We ran r²SCAN on SrCaMnTiO6 (Pc, monoclinic) and found that its formation energy from the elements is -3.04 eV per atom.
We ran r²SCAN on Ti3CdC2 MAX phase and found that its net spin moment is 0.00 μB per atom.